DFT results

1. rock-salt NbC: r²SCAN λep 1.00, share of the total EPC constant due to the three lowest-frequency phonon branches 80 %, superconducting Tc 16 K, superconducting Tc from anisotropic theory 17 K, critical temperature Tc estimated with McMillan's equation 17 K, superconducting transition temperature from the Allen–Dynes formula 18 K; vs measured: electron–phonon coupling constant 0.7 (NaCl type, by McMillan's formula, derived from measured Tc and Debye temperature), superconducting temperature 10.1 K (NaCl type)
2. Ge3O4 [P42/mbc], absolute temperature 600 K: r²SCAN grain-interior phonon thermal conductivity parallel to a at 100 nm grain size 2.6 W/m-K, intragrain lattice thermal conductivity along b for a grain size of 100 nm 2.6 W/m-K, grain-interior phonon thermal conductivity parallel to c at 100 nm grain size 5.0 W/m-K
3. HfMnF6 [R-3], absolute temperature 300 K: r2SCAN+U a-axis phonon thermal conductivity κph 1.7 W/m-K, κL along b 1.7 W/m-K, κL along c 1.9 W/m-K
4. Ca3In2P4 [Pnnm], at 600 K: r²SCAN a-axis phonon thermal conductivity κph 0.75 W/m-K, κL along b 0.73 W/m-K, κL along c 1.3 W/m-K
5. half-Heusler ZrNiSn [F-43m]: r2SCAN with spin–orbit coupling (remark: The undoped crystal's own electrons and holes change the coefficient by 10 μV/K or more up to 10¹⁸ per cm³ at 600 K and up to 10²⁰ at 900 K, and the second set's often at heavier doping and lower temperature too. Those values, of which some even have their sign reversed, hang on the gap, and on giving electrons and holes the same relaxation time. HSE06 gives these bands a gap of 0.58 eV) thermopower of the undoped material at 300 K assuming DOS-proportional scattering -603 uV/K, thermopower of the undoped material at 600 K assuming DOS-proportional scattering -324 uV/K, thermopower of the undoped material at 900 K assuming DOS-proportional scattering -245 uV/K
6. Al16Ni7Ti6 [Fm-3m]: r²SCAN frequency of the highest phonon mode 435 cm⁻¹, arithmetic mean of the phonon frequencies 260 cm⁻¹, Debye characteristic temperature from the first moment of the phonon spectrum 498 K, maximum phonon gap 14 cm⁻¹, E_ZPE 48.3 meV atom⁻¹, cV(298 K) 0.556 J g⁻¹ K⁻¹
7. PrTeCl [P4/nmm]: r2SCAN with spin–orbit coupling (remark: The undoped crystal's own electrons and holes change the coefficient by 10 μV/K or more up to 10¹⁸ per cm³ at 600 K and up to 10¹⁹ at 900 K, and the second set's often at heavier doping and lower temperature too. Those values hang on the gap, and on giving electrons and holes the same relaxation time. r2SCAN usually makes a gap too narrow. In the DFT code and without spin-orbit coupling, HSE06 gives these bands a gap of 1.01 eV) intrinsic a-axis thermopower at 300 K 82 uV/K, intrinsic a-axis thermopower at 600 K -4 uV/K, intrinsic a-axis thermopower at 900 K -40 uV/K, undoped c-axis Seebeck coefficient at 300 K -443 uV/K, undoped c-axis Seebeck coefficient at 600 K -236 uV/K, undoped c-axis Seebeck coefficient at 900 K -154 uV/K
8. YbOBr [P4/nmm], absolute temperature 600 K: r2SCAN+rVV10 force from third-order IFCs as % of that from second-order IFCs at classical thermal displacements 21, four-phonon share of heat-carrying phonon scattering in per cent 20, wave-like tunneling share of κL in percent 5